At the r2SCAN meta-GGA level, the (100) surface of FeCoSi in Pnma shows an E_surf of 1.73 J m-2.